Computed values

Task: estimate the rMS-RPBEl result for FeSnPb [Ima2, #46] (AFM, alternating (110) planes).
Answer: theoretical band gap 0.0 eV